Computed values

WSi₂O₆ (110) (C2/c, No. 15), O termination above WO, from the bulk band edges by HSE06 -> EA 3.49 eV
SrCa3Sn2 (Pmc21), (001) surface, ending in Sr over Ca, from the bulk band edges by r2SCAN -> EA 1.65 eV
CsLa2CuSe4 (Cmcm), (001) surface, ending in CsCuSe over Se, from the bulk band edges by HSE06 -> EA 2.86 eV
Rb₂BeF₄ (100) (Pnma, No. 62), Rb termination above F, from the bulk band edges by HSE06 -> EA -0.83 eV
Cs(NH3)OH (P21/c), (010) surface, ending in H over NH, from the bulk band edges by HSE06 -> EA -0.27 eV
β-Ca₃Al₂N₄ (101), Al termination above N, from the bulk band edges by r2SCAN -> EA 0.20 eV
MgZn7O8 (P3m1), (21-30) surface, ending in ZnO (out of MgZnO2) over half a plane of Zn2O2, half a plane of Zn2O2, half a plane of Zn2O2 and MgZnO2, from the bulk band edges by HSE06 -> EA 4.23 eV
Mg₆Bi₂PN (111) (Fm3̄m, No. 225), half a plane of P termination above Bi, from the bulk band edges by r2SCAN -> EA 4.53 eV
BaCuSeF (102) (P4/nmm, No. 129), CuF termination above Ba, from the bulk band edges by HSE06 -> EA 1.42 eV
FeSbO₂F₂ (111̄) (C2/c, No. 15), F termination above Sb, from the bulk band edges by r²SCAN+U -> EA 4.71 eV
Ba2B2O5 (P21/c), (001) surface, ending in half a plane of O over BO, B, BaO2, Ba, O, O, Ba, BaO2, B, BO, 2 O and BO, from the bulk band edges by r2SCAN -> EA 0.62 eV
RbH₂PO₃ (010) (P2₁/c, No. 14), H (out of H₂O) termination above Rb (out of RbO), half a plane of P₂O₂, O (out of RbO), 2 H, O, HO (out of H₂O) and O, from the bulk band edges by r2SCAN -> EA -0.64 eV
Ba₂MnTaO₆ (110) (I4/mmm, No. 139), Ba₂O₂ termination above MnTaO₄, from the bulk band edges by r²SCAN+U -> EA 1.62 eV
Al₄(P₂S₆)₃ (201) (C2, No. 5), 2 S (out of 3 S) termination above P, 3 S, Al, S (out of 3 S) and P, from the bulk band edges by HSE06 -> EA 3.93 eV
Zn₄P₆N₁₂S (110) (I4̄3m, No. 217), half a plane of P termination above 2 N, from the bulk band edges by r2SCAN -> EA 2.47 eV
La₅MgRe₃O₁₆ (001) (P1̄, No. 2), half a plane of La termination above O, from the bulk band edges by HSE06 -> EA 3.37 eV
Ba₃P₄ (110) (Fdd2, No. 43), P termination above Ba, from the bulk band edges by r²SCAN+rVV10 -> EA 2.54 eV
CuZn3InS5 (P1), (02-1) surface, ending in CuZn3InS4 over S, from the bulk band edges by HSE06 -> EA 3.98 eV
Mg₄P₆N₁₂S (211) (I4̄3m, No. 217), half a plane of N termination above 2 P, from the bulk band edges by HSE06 -> EA 1.57 eV
Zn₂SiO₅ (010) (Imm2, No. 44), 2 O termination above 2 Zn, from the bulk band edges by HSE06 -> EA 3.83 eV
Zr3(AsO4)4(O2)2 (P-1), (1-11) surface, ending in O (out of 3 O) over 2 O (out of 3 O) and O, from the bulk band edges by HSE06 -> EA 5.09 eV
CdBeS₂ (001) (I4̄2d, No. 122), Cd (out of CdBe) termination above 2 S, from the bulk band edges by r2SCAN -> EA 2.68 eV
ZnScRhO₄ (110) (Imma, No. 74), half a plane of Zn termination above 2 O, from the bulk band edges by r2SCAN -> EA 3.30 eV
stibnite Sb₂S₃ (201) (Pnma, No. 62), half a plane of S termination above S (out of SbS), Sb (out of SbS), Sb and S, from the bulk band edges by HSE06 -> EA 4.26 eV
Tb3Cu3Sb4 (I-43d), (110) surface, ending in half a plane of TbCu over Sb, from the bulk band edges by r2SCAN (remark: 4f levels left out) -> EA 3.43 eV
monoclinic WO₂ (010) (P2₁/c, No. 14), O termination above O and W, from the bulk band edges by r²SCAN+U -> EA 4.75 eV
Ba₄HfRu₃O₁₂ (0001) (R3̄m, No. 166), Ru termination above Ba, from the bulk band edges by HSE06 -> EA 3.19 eV
geikielite (MgTiO₃) (R3̄, No. 148), (011̄2) face, O termination above O and MgTi, from the bulk band edges by HSE06 -> EA 2.32 eV
Cu₄ZnFeGe₂S₈ (102) (Amm2, No. 38), Cu₂S₂ termination above FeGeS₂, from the bulk band edges by r2SCAN -> EA 4.43 eV
Cu₆Zn₃As₄S₁₂ (101̄1) (R3, No. 146), Zn (out of ZnS) termination above S (out of AsS) and Cu, from the bulk band edges by HSE06 -> EA 3.85 eV
Ba2Mn2OSe2F2 (I4/mmm), (001) surface, ending in half a plane of Se over Ba, from the bulk band edges by r2SCAN -> EA 3.62 eV
BaSn₃O₄ (112̄0) (P6̄2c, No. 190), BaO termination above Sn, from the bulk band edges by HSE06 -> EA 1.69 eV